formula; case; functional; remark; result
H2O attack on the Si–Si bond of the silicon model cluster SiH3–SiH3 in aqueous solution; alternative direct route with no adduct rather than the lowest route found, in neat water with 2 additional explicit waters; ωB97M-V/SMD//B3LYP-D4; this method missed its lab check; Gibbs free energy of activation ΔG‡ at 25 °C for the greatest climb from the reactants or any previously reached minimum 151.6 kJ/mol
cleavage of the Zr–O bond by aqueous F⁻ in the Zr(OH)3-OZr(OH)3 cluster model of ZrO2; plus 6 explicit H2O, etchant conc. 1 M, route beginning with attachment of the incoming group to the metal; ωB97M-V/SMD//B3LYP-D4; "this method missed its lab check; the metal has fewer neighbors than in many solids, so may react far more easily than its film; the metal may hold too few waters; ωB97M-V's barriers on metals are below measured ones; forms with a further bridge, which can be much lower, were left out"; "Gibbs free energy of activation ΔG‡ at 25 °C for the greatest climb from the reactants or any previously reached minimum 54.1 kJ/mol; common logarithm of the transition-state theory (TST) rate per bond per second in 1 molar etchant at 25 °C 3.3"
Si-Ge bond oxidation by H2O2 + HCl in water (SiGe, cluster model SiH(OH)2-GeH3); 3 more explicit waters, c(etchant) = 1 mol/L, etchant preassembled, oxidation in multiple steps; r2SCAN-D4/SMD//B3LYP-D4; "this method missed its lab check; ωB97M-V's barriers for Ge and SiGe are far above those from measured etch rates"; "Gibbs free energy of activation ΔG‡ at 25 °C for the greatest climb from the reactants or any previously reached minimum 46.4 kJ/mol; log10 of the per-bond transition state theory rate in s⁻¹ at 25 °C with 1 M preformed etchant complex 4.7"
the aqueous cleavage of the Mo-O bond of MoO2(OH)-OMoO2OH (a cluster model of MoO3) by OH⁻; 3 further explicit waters, etchant at 1 mol/L, hydrolysis; PBE0-D3(BJ)/SMD//B3LYP-D4; "this method missed its lab check; the metal has fewer neighbors than in many solids, so may react far more easily than its film; the metal may hold too few waters; ωB97M-V's barriers on metals are below measured ones; forms with a further bridge, which can be much lower, were left out"; "Gibbs free energy of activation ΔG‡ at 25 °C for the greatest climb from the reactants or any previously reached minimum 16.6 kJ/mol; common logarithm of the transition-state theory (TST) rate per bond per second in 1 molar etchant at 25 °C 9.9"
Si-O bond breaking by OH⁻(aq) in SiO2 modeled as a Si(OH)3-OSi(OH)2F cluster; 1 M etchant, 3 more waters treated explicitly, associative channel, distinct from the lowest-lying path found; PBE0-D3(BJ)/SMD//B3LYP-D4; this method missed its lab check; Gibbs free energy of activation ΔG‡ at 25 °C for the greatest climb from the reactants or any previously reached minimum 68.4 kJ/mol
Si-O bond breaking by HF2⁻(aq) in SiO2 modeled as a Si(OH)3-OSi(OH)2F cluster; 1 M etchant, 3 more waters treated explicitly, associative channel, distinct from the lowest-lying path found; ωB97M-V/SMD//B3LYP-D4; this method missed its lab check; Gibbs free energy of activation ΔG‡ at 25 °C for the greatest climb from the reactants or any previously reached minimum 46.2 kJ/mol
F⁻-induced cleavage of the Si-C bond of SiF3-C6H5 in water (cluster model of an as-deposited or plasma-treated low-k film); plus 3 explicit H2O, etchant conc. 1 M, proceeding associatively; PBE0-D3(BJ)/SMD//B3LYP-D4; this method missed its lab check; "Gibbs free energy of activation ΔG‡ at 25 °C for the greatest climb from the reactants or any previously reached minimum 112.6 kJ/mol; common logarithm of the transition-state theory (TST) rate per bond per second in 1 molar etchant at 25 °C -6.9"
aqueous oxidation of the Ge-Ge bond of Ge(OGeH3)3-GeH3 (a cluster model of germanium under its native oxide) by HO2⁻; extra explicit H2O: 3, etchant: 1 mol/L, path: alternative to lowest found, mechanism: multistep oxidation; PBE0-D3(BJ)/SMD//B3LYP-D4; "this method missed its lab check; rough, as a constrained structure stands in for a saddle; ωB97M-V's barriers for Ge and SiGe are far above those from measured etch rates"; Gibbs free energy of activation ΔG‡ at 25 °C for the greatest climb from the reactants or any previously reached minimum 78.7 kJ/mol
the aqueous cleavage of the Si-O bond of Si(OH)3-OH by OH⁻; 1 further explicit water, etchant at 1 mol/L, associative path; DLPNO-CCSD(T)/CBS//B3LYP-D4 plus ωB97M-V/SMD solvation; "this method missed its lab check; with so few waters the barrier may be far off"; "Gibbs free energy of activation ΔG‡ at 25 °C for the greatest climb from the reactants or any previously reached minimum 51.3 kJ/mol; common logarithm of the transition-state theory (TST) rate per bond per second in 1 molar etchant at 25 °C 3.8"
aqueous cleavage of the Si-O bond of Si(CH3)(OH)2-OSiH3 (a cluster model of a low-k organosilicate) by H2O2 (keeping its O-O bond); 1 M etchant, 3 more waters treated explicitly, associative channel, distinct from the lowest-lying path found; ωB97M-V/SMD//B3LYP-D4; this method missed its lab check; Gibbs free energy of activation ΔG‡ at 25 °C for the greatest climb from the reactants or any previously reached minimum 101.7 kJ/mol
aqueous oxidation of the Ge-Si bond of GeH2-Si on an edge of a ten-atom cage cut from silicon and capped with H, as on a (100) face, with Si elsewhere (a cluster model of SiGe) by H2O2; with 3 extra explicit solvent waters and 1 molar etchant, an alternative (concerted oxidation) to the lowest-lying pathway found; ωB97M-V/C-PCM//B3LYP-D4; "this method missed its lab check; ωB97M-V's barriers for Ge and SiGe are far above those from measured etch rates"; Gibbs free energy of activation ΔG‡ at 25 °C for the greatest climb from the reactants or any previously reached minimum 160.3 kJ/mol
aqueous cleavage of the Si-O bond of Si(OH)2-O in the ring Si(OH)2O(SiH2O) (a cluster model of strained SiO2) by HF2⁻ with NH4⁺; extra explicit H2O: 3, etchant: 1 mol/L, preassociated, mechanism: associative; LC-ωPBE-D3(BJ)/SMD//B3LYP-D4; this method missed its lab check; "Gibbs free energy of activation ΔG‡ at 25 °C for the greatest climb from the reactants or any previously reached minimum 29.2 kJ/mol; log10 of the per-bond transition state theory rate in s⁻¹ at 25 °C with 1 M preformed etchant complex 7.7"
Si-O bond breaking by HF2⁻(aq) in SiO2 modeled as a Si(OH)2F-OSi(OH)3 cluster; no extra explicit waters, [etchant] = 1 mol/L, by an associative mechanism; PBE0-D3(BJ)/SMD//B3LYP-D4; "this method missed its lab check; with so few waters the barrier may be far off"; "Gibbs free energy of activation ΔG‡ at 25 °C for the greatest climb from the reactants or any previously reached minimum 42.5 kJ/mol; common logarithm of the transition-state theory (TST) rate per bond per second in 1 molar etchant at 25 °C 5.3"